Computed values

[DFT (r2SCAN)] SrEr2O4 (Pnma), (001) slab, terminated by O over O and Sr, from the bulk band edges (remark: 4f levels left out): CBM depth below vacuum = 1.29 eV
[PBE0] monoclinic ZrO2 (P21/c), Sc on Zr's site next to Y on Zr's site: binding energy ((Sc(Zr)–Y(Zr))^2- formed from Sc(Zr)^- + Y(Zr)^-, positive if bound) = -0.14 eV
[DFT (r2SCAN)] Mn2FeAl3 (P4/mmm), (100) slab, terminated by 3 Al over Mn2Fe: work function Φ = 3.95 eV
[DFT (r2SCAN)] TbFe2Si2 (I4/mmm), (103) slab, terminated by Fe over Si: Δz of surface Fe (positive away from the slab center) = -0.38 Å
[hybrid DFT (HSE06)] monoclinic Ga2O3, Be(Ga)–Ti(Ga) pair: total magnetic moment in charge state +1 = 1 μB, total magnetic moment in charge state 0 = 0 μB, total magnetic moment in charge state -1 = 1 μB
[r2SCAN+rVV10] LuPS4 (P21/c), (010) surface, ending in half a plane of S over half a plane of S, Lu, PS, 2 S, PS, Lu, 2 S, 2 S and Lu: Δz of surface S (positive away from the slab center) = -0.27 Å
[r2SCAN with HSE06 band edges] CaSi2O5 (P-1), V(O), site 2i at 0.07 0.2 0.39: zero-phonon line (ZPL) for hole capture at q = -1 = 6.36 eV, relaxation energy for hole capture in charge state -1 = 1.71 eV, average vibrational quantum for hole capture by a center of charge -1 = 71 meV, lower bound to the Huang-Rhys S factor for hole capture at a centre in charge state -1 = 24.0, classical energy barrier for hole capture by multiphonon emission at charge -1 = 3.14 eV, emission peak energy for radiative hole capture in charge state -1 = 4.64 eV
[DFT (r2SCAN)] BaSnF6 (R-3), (01-12) surface, ending in F over F: surface energy = 0.44 J m-2
[DFT (r2SCAN)] ZnV3O8 (P1): magnetization M = 0.08 μB/atom
[r2SCAN with HSE06 band edges] K3Cd2SbO6 (C2/m), O vacancy, site 4i at 0.27 0 0.69 (remark: further charges may be stable): N_unpaired (q = +2) = 0.00, N_unpaired (q = +1) = 1, N_unpaired (q = 0) = 0.00
[DFT (r2SCAN)] Sr3GaN3 (P6_3/m), (10-10) slab, terminated by Sr over N and Sr, from the bulk band edges: CBM depth below vacuum = 2.16 eV
[hybrid DFT (HSE06)] sapphire (Al2O3), V(Al)–H(i) pair: total magnetic moment in charge state -1 = 1 μB, total magnetic moment in charge state -2 = 0 μB
[DFT (r2SCAN)] CuCrS2 (R3m): magnetization M = 0.00 μB/atom
[hybrid DFT (HSE06)] C20H24N2O14Rb2 (P-1), (1-11) slab, terminated by H (out of HO2) over half a plane of H, HO, HO, 2 O (out of HO2) and H, from the bulk band edges: CBM depth below vacuum = 3.44 eV
[hybrid DFT (HSE06)] Eu2GeB2O8 (Pbcn), (100) slab, terminated by O over B, from the bulk band edges: ionisation energy = 7.93 eV
[DFT (r2SCAN)] quadruple perovskite CaPd3V4O12, (211) slab, terminated by O over O: work function Φ = 4.94 eV